Calculated properties

In4O3Sc6Sr2Y2 (I4/mmm) by r2SCAN => E_form -1.46 eV/atom